{"compound": "m-zirconium dioxide", "system": "carbon–fluorine defect pair (C_{O}–F_{O}), charge 0, spin 1/2, on the O site with 4 Zr at a mean 2.21 Å and the O site with 3 Zr at a mean 2.09 Å, about C1 symmetry, nucleus: Zr with 6 O at 2.07 to 2.33 Å and 1 C at 2.20 Å, 2.2 Å from the atom with the most spin", "method": "HSE06", "remark": "this charge is never the stable one; the isotropic part lacks core polarization", "⁹¹Zr anisotropic hyperfine coupling constant b (A∥ = a + 2b) [MHz]": -2.64}